According to r²SCAN, KNiPaS3 in Cmcm has an E(VB) − E(VB−1) of 0.00 eV.
According to r²SCAN, Na4SiS4 in P-421c has an E(VB) − E(VB−1) of 0.00 eV.
According to r²SCAN, Ba3PbZr2O9 in P-3m1 has an E(VB) − E(VB−1) of 0.00 eV.
At the r2SCAN+rVV10 level, CsNaHgS2 in Cmme shows an E(VB) − E(VB−1) of 0.06 eV.
According to r²SCAN, Sm(CN2)Cl in P2_1/m has an E(VB) − E(VB−1) of 0.02 eV.
According to r2SCAN+rVV10, LiBaTaS4 in P21/m has an E(VB) − E(VB−1) of 0.20 eV.
According to r²SCAN, Na3Y(BO3)2 in P2_1/c has an E(VB) − E(VB−1) of 0.00 eV.
At the r2SCAN+rVV10 level, C6H5Cl3Se in P-1 shows an E(VB) − E(VB−1) of 0.01 eV.
At the r²SCAN level, Ba2CeF8 in C2/m shows an E(VB) − E(VB−1) of 0.00 eV.
According to r2SCAN+rVV10, Fr3Rb2Br5 in C2/m has an E(VB) − E(VB−1) of 0.00 eV.
At the r2SCAN+rVV10 level, ordered Cs0.6Li0.4I in Imm2 shows an E(VB) − E(VB−1) of 0.23 eV.
According to r²SCAN, Rb2ThF6 in P-62m has an E(VB) − E(VB−1) of 0.00 eV.
According to r2SCAN+rVV10, SrGeSe2 in C2/c has an E(VB) − E(VB−1) of 0.28 eV.
According to r²SCAN, Li6BeZrF12 in I4_1/amd has an E(VB) − E(VB−1) of 0.00 eV.
At the r2SCAN+rVV10 level, caesium silver antimony iodide (Cs2AgSbI6) in Fm-3m shows an E(VB) − E(VB−1) of 0.80 eV.
At the r²SCAN level, Rb2CaHf3O8 in R3m shows an E(VB) − E(VB−1) of 0.00 eV.
According to r2SCAN+rVV10, C14H15BrO3 in P2_1 has an E(VB) − E(VB−1) of 0.00 eV.
At the r2SCAN+rVV10 level, Tl3Ca2Cl7 in Cmmm shows an E(VB) − E(VB−1) of 0.02 eV.
At the r2SCAN+rVV10 level, C10H10O12Zn2 in P2_1/c shows an E(VB) − E(VB−1) of 0.00 eV.
According to r²SCAN, ordered LiAlSe0.5S1.5 in C2 has an E(VB) − E(VB−1) of 0.11 eV.
According to r²SCAN, PbBeGeO4 in Cm has an E(VB) − E(VB−1) of 0.49 eV.
According to r2SCAN+rVV10, CsLiHfSe3 in P21/m has an E(VB) − E(VB−1) of 0.00 eV.
At the r2SCAN+rVV10 level, TlPbSCl in P3m1 shows an E(VB) − E(VB−1) of 1.52 eV.
At the r²SCAN level, Ba8SrB6N12 in Pm-3m shows an E(VB) − E(VB−1) of 0.00 eV.
According to r²SCAN, tristrontium tellurate (Sr3TeO6) in P2_1/c has an E(VB) − E(VB−1) of 0.00 eV.
At the r²SCAN level, Na2ScReO6 in R-3 shows an E(VB) − E(VB−1) of 0.00 eV.
At the r²SCAN level, CsRbCaH4 in I4mm shows an E(VB) − E(VB−1) of 0.19 eV.
According to r²SCAN, rubidium tetraperoxoniobate (Rb3Nb(O2)4) in I-42m has an E(VB) − E(VB−1) of 0.06 eV.
According to r²SCAN, RbBi3O4Br2 in Amm2 has an E(VB) − E(VB−1) of 0.16 eV.
At the r2SCAN+rVV10 level, Cs6AtBr5 in C2/m shows an E(VB) − E(VB−1) of 0.00 eV.
At the r2SCAN+rVV10 level, CuC4ONH7Cl in C2/m shows an E(VB) − E(VB−1) of 0.20 eV.
According to r2SCAN+rVV10, Li2CaCeBr8 in P-1 has an E(VB) − E(VB−1) of 0.03 eV.